First-principles data

Calculations on Al incorporated on the Si sublattice in AgLa3SiSe7 (space group P6_3, hexagonal) (at the allowed chemical potentials that minimize its formation energy) with r²SCAN with HSE06 band edges (remark: further charges may be stable) yield a formation energy in the +1 charge state with the Fermi level at the valence band maximum of 0.70 eV, a formation energy in the 0 charge state with the Fermi level at the valence band maximum of 0.60 eV and a formation energy in the -1 charge state with the Fermi level at the valence band maximum of 0.82 eV.